Crystal	System	Method	Remark	Result
β-phase Si₃N₄(0001) covered by 6.0 OH and 6.0 NH per nm²	reaction O-H* + RuCp2 → O-Ru(C5H5)* + CpH (RuCp2 = bis(cyclopentadienyl)ruthenium), at a gas pressure of 10 Pa, in a 1.50 nm² simulation cell	transition-state theory on rev-vdW-DF2//r²SCAN+rVV10	this method missed its lab check on sticking probabilities; the slab has a lower form	log₁₀ of the net reaction rate per surface site (s⁻¹) at 150 °C, side reactions ignored -18.3; log₁₀ of the net reaction rate per surface site (s⁻¹) at 250 °C, side reactions ignored -13.8; log₁₀ of the net reaction rate per surface site (s⁻¹) at 350 °C, side reactions ignored -10.8; log₁₀ of the net reaction rate per surface site (s⁻¹) at 450 °C, side reactions ignored -8.8
amorphous SiO₂ surface with an OH density of 4.1 nm⁻²	reaction [C2H3O2]* + MoOCl4 → Cl* + [C2H3O2]MoOCl3 at a full inhibitor layer of acetic acid (bound by AcOH + OH* → C2H3O2* + H2O; 3.4 per nm²), at a gas pressure of 10 Pa, in a 1.45 nm² simulation cell	transition-state theory on r²SCAN+rVV10	not checked against measurements; an unconfirmed saddle; one patch of a glass that a learned potential made; the slab has a lower form; with estimated vibrations	log₁₀ of the net reaction rate per surface site (s⁻¹) at 250 °C, side reactions ignored -8.0; log₁₀ of the net reaction rate per surface site (s⁻¹) at 400 °C, side reactions ignored -6.4; log₁₀ of the net reaction rate per surface site (s⁻¹) at 550 °C, side reactions ignored -5.4